Calculated properties

gas-phase dissociative ionization e⁻ + GaMe(OH)2 → Ga(OH)2⁺ + CH3 + 2 e⁻ | ωB97M-V//ωB97X-D3(BJ) (remark: not checked against measurements) | thermodynamic threshold (T = 0 K) 11.02 eV
Si-O bond breaking by H2O, with assistance from H3PO4, in the water-solvated Si(OSiH3)2Cl-OSiH3 cluster model of SiO2, 3 extra explicit H2O, [etchant] = 1 M, associative pathway | r2SCAN-D4/SMD//B3LYP-D4 (remark: this method missed its lab check; a structure keeps a stray imaginary mode) | relative Gibbs energy of intermediate 1 (adduct, 25 °C, separated reactants = 0) 41.4 kJ mol⁻¹
diamond cubic Si (No. 227), Al at an interstitial site, charge +2, spin 1/2, about Td symmetry, nucleus: Si with 4 Si at 2.35 to 2.36 Å, 4.54 Å from the atom with the most spin, mean of 12 alike | r2SCAN on HSE06 geometries (remark: the isotropic part lacks core polarization) | isotropic hyperfine constant a(²⁹Si) -3.15 MHz | ²⁹Si dipolar hyperfine coupling T (A∥ = a_iso + 2T) -0.98 MHz
amorphous In2O3, In atom (neighbours O at 2.08, 2.13, 2.17 and 2.24 Å; H at 1.89 Å; nearest metal In at 3.17 Å; 1.88 Å from the defect) at an O vacancy holding one H (charge +1; as H on metal; the missing O was bonded to 3 In; nearest metals In at 1.9 Å, In at 2.0 Å, In at 2.9 Å, In at 3.6 Å and In at 3.7 Å) | HSE06 on r2SCAN geometries (remark: such values missed their lab check, which had only other elements; a learned potential made the glass) | ¹¹⁵In nuclear quadrupole coupling constant (C_Q) -68 MHz | electric field gradient asymmetry parameter 0.33
gaseous InH3(NCMe), name: (acetonitrile)trihydridoindium | PBE0-D3(BJ)//ωB97X-D3(BJ) (remark: not checked against measurements) | first vertical ionization energy 9.19 eV | AIE (cation is a loosely bound fragment complex) 8.24 eV | adiabatic electron affinity for forming the anion as weakly bound fragments 0.52 eV | vertical detachment energy of the anion (weakly bound fragments) 1.65 eV
amorphous InGaZnO4, O atom (bonded to 1 In, 2 Ga and 1 Zn; 2.90 Å from the defect) at an O vacancy holding two H (charge +2; as one H on metal and a hydroxyl; the missing O was bonded to 2 In, 1 Ga and 1 Zn; nearest metals In at 2.0 Å, Zn at 2.1 Å, Ga at 2.3 Å, In at 2.8 Å and Zn at 3.2 Å) | LAK on r2SCAN geometries (remark: such values missed their lab check; a learned potential made the glass) | NQCC C_Q for ¹⁷O -2.49 MHz
polar orthorhombic (Pca21) Hf0.5Zr0.5O2 with Y on 6.25% of the cation sites and compensating vacancies on 1.56% of the O sites, (111) film at 0% biaxial strain, one quasi-random Hf15Zr15Y2O63 cell, single domain, axis 1 the long one and 3 along the polarization as counted from fluorite | r2SCAN+rVV10 (remark: not checked against measurements) | elastic stiffness C11 375 GPa | elastic stiffness C22 387 GPa | elastic stiffness C33 382 GPa | elastic stiffness C23 128 GPa | elastic stiffness C13 116 GPa | elastic stiffness C12 150 GPa
freestanding (100)-oriented antipolar Pbca Hf0.5Zr0.5O2 thin film with a thickness of 7 cation layers, indices based on a 10.0 × 5.2 × 5.1 Å unit cell, layered Hf/Zr ordering, bare surfaces | one-shot HSE06 on r2SCAN+rVV10 orbitals and geometries (remark: this method missed its lab check; the k-mesh can miss a band edge) | ionisation potential from the bulk valence band maximum at the higher-vacuum-level face 8.67 eV | ionization energy (IE) from the bulk VBM to the lower of the two faces' vacuum levels 8.53 eV